DFT results

Task: estimate the GGA-PBEsol result for calcite-type VBO3 (No. 167) ((0001)-plane biaxial strain: +1.2%).
Answer: ε_zz (z normal to the (0001) plane) -1.352 %

Q: What does GGA-PBEsol give for rhombohedral Ni3In2PBr (No. 160)?
A: The bulk modulus is 86 GPa.

Task: estimate the GGA-PBEsol result for trigonal TiNbAlC (No. 164) (uniaxially strained by -1.5% along [0001]).
Answer: mean atomic volume 14 A^3/atom

Q: What does GGA-PBE give for tetragonal NaLaSn2O6 (No. 121)?
A: The calculated E_gap is 2.1 eV.

Q: What does r²SCAN give for Os (P63/mmc) (+2% uniaxial strain along [11-20])?
A: The min. optical phonon freq. at Γ (imag. as negative) is 164.3 cm-1.

Q: What does PBE+D3(BJ) give for trigonal W2S3Te (No. 164) (ordered, space group P3m1, 5% unlike pairs)?
A: The crystal density is 8.647 g/cc, the average nearest-neighbor distance is 2.465 Å, the a is 3.232 Å and the c is 25.12 Å.

Q: What does PET-OMat-S (machine-learned potential) give for monoclinic InGaAl2O6 (No. 8) (uniaxially strained by +0.5% along [001]) (remark: doubtful: it relaxed to a cell whose proportions differ from the given one's by over 8%)?
A: The strain energy E_s is 0.137 meV per atom and the uniaxial stress (+ tensile, − compressive) is 0.705 GPa.

Q: What does WC give for rhombohedral Al2PAs (No. 160) ((0001) in-plane biaxial strain of +2.4%, no out-of-plane cell relaxation)?
A: The strain energy E_s is 14.33 meV per atom and the mean in-plane normal stress in the tension-positive convention is 4.238 GPa.

Q: What does GFN1-xTB (tight binding) give for Al3PAs2 (P3m1) (+1% biaxial strain in the (11-20) plane)?
A: The strain energy E_s is 1.718 meV per atom and the mean in-plane normal stress in the tension-positive convention is 1.268 GPa.

Q: What does HSE06@PBE give for a nanosheet of Ga8Te2Se5S (remark: doubtful)?
A: The ionisation energy is 6.0 eV.

Task: estimate the GGA-PBEsol result for W3GeSi5 (Cm) (-1% biaxial strain in the (010) plane) (remark: doubtful).
Answer: near-Fermi-level density of states (DOS, window half-width ≈ 0.2 eV) 0.094 states/eV per atom

Task: estimate the LDA result for trigonal TaTiS2Se2 (No. 156) (remark: doubtful: it includes the strain energy of another functional's geometry).
Answer: E_f -1.1 eV atom⁻¹

Task: estimate the GGA-PBEsol result for HfTiW2Mo2 (Imm2).
Answer: longest W–neighbour distance in the first coordination sphere 2.651 Å

Q: What does GFN1-xTB (tight binding) give for monoclinic AlB3N4 (No. 6) (uniaxially strained by -1% along [100])?
A: The conduction-band effective mass is 0.57 m_e.

Experimentally, MgTe (phase not stated) has a zone-centre TO phonon of 235 cm⁻¹ (300 K, Raman spectroscopy).
Q: What does GGA-PBE give for rock-salt MgTe (remark: without LO-TO splitting)?
A: The highest-frequency Γ mode without LO–TO splitting is 141 cm-1.

Q: What does GGA-PBE give for monoclinic CoNiO2 (No. 12)?
A: The net magnetic moment μ is 0.0 μB per atom.